Simulation summary

| Crystal | Case | Functional | Remark | Molecular adsorption energy, E(surface + molecule) − E(surface) − E(molecule) [eV] |
|---|---|---|---|---|
| H-terminated Si(100)-(2×1), one H per surface dimer atom | dimethylbis(methylcyclopentadienyl)hafnium adsorbed, 1.18 nm² periodic slab model | r²SCAN+rVV10 | not checked against measurements; crowded by its periodic images | -0.57 |
| model SiOCH: methylated a-SiO₂, 2.8 Si-CH₃ nm⁻², 1.4 OH nm⁻² | trimethylamine adsorbed, 1.45 nm² periodic slab model | r²SCAN+rVV10 | not checked against measurements; one patch of a glass that a learned potential made; the slab may have a lower form | -0.80 |